Simulation summary

We ran r²SCAN on Bi16TiSn15O56 (P-1, #2) and found that its theoretical density is 8.32 g/cm³, its formation energy ΔE_cp relative to the most competing phases is 16 meV/atom and its cohesive energy per atom is 4.50 eV atom⁻¹.

When Rb2HgGeTe4 (I-42m) is calculated with r²SCAN+rVV10, the theoretical density is 5.69 g/cm³, the formation energy ΔE_cp relative to the most competing phases is -20 meV/atom and the cohesive energy per atom is 2.70 eV atom⁻¹.